Computed values

Formula, Space group, System, Method, Remark, Surface energy γ [J m⁻²]
Mg3Zn16AlO21H20F19, "P1, triclinic", (110) surface plane, r2SCAN, perhaps lowered by a distortion, 0.68
Ru2LuSi2, "I4/mmm, tetragonal", (105) surface plane, r2SCAN, -, 1.86
Al2HfGe2, "P-3m1, trigonal", (10-10) surface plane, r2SCAN, -, 0.85
Fe3TiN4, R-3m, (01-18) surface, r2SCAN, -, 0.55
Hf3Sc3Mg2N8, "C2/m, monoclinic", (110) surface plane, r2SCAN, -, 1.42
ScTi5N4, P-1, (111) surface, PBEsol, -, 1.79
elpasolite ScNaCs2Br6, -, (110) surface plane, r²SCAN+rVV10, -, 0.29
La2Sr29O32, "I4/mmm, tetragonal", (101) surface plane, r2SCAN, -, 0.96